{"formula": "an O vacancy with added 2 F near the interface of amorphous SiO2 on amorphous InGaZnO4", "case": "3.3 Å into the amorphous InGaZnO4 from interface 1", "xc": "r²SCAN", "remark": "one site in one model; includes a wider rearrangement of the stack; a lower structure may be missing; not checked against measurements", "binding energy (positive if bound) relative to 2 separate atoms of interstitial F 5.1 Å into the amorphous InGaZnO4, Fermi level at the VBM of amorphous InGaZnO4 [eV]": 1.83}